Computed values

* (11-20) Cu1 Sn1 Zr1 surface in P-6m2, t_film = 4.4 Å: HISS (remark: doubtful: it includes the strain energy of another functional's geometry) γ_surf 1.51 J m⁻²
* (100) Ag1 Ti3 surface in P4/nmm, t_film = 5.7 Å: PBEsol (remark: doubtful: the cells may differ in a second way, such as a distortion that only some of them made, so their differences needn't come from the stated change) γ_surf 1.89 J m⁻²